Calculated properties

Q: What does HSE06 on r²SCAN+rVV10 geometries give for a free-standing (101) film of 8 cation layers cut from polar orthorhombic (Pca21) ZrO2 (polar axis c, with 1 × (NH2⁻ added on the positive face and H⁺ added on the negative face) per 37 Å² cell) (remark: not checked against measurements; sensitive to the arrangement of H; the k-mesh can miss a band edge)?
A: The electron affinity χ of the positively poled surface, referenced to the bulk conduction band minimum is 1.55 eV and the E_vac − E_CBM(bulk) at the negative polar face is 1.30 eV.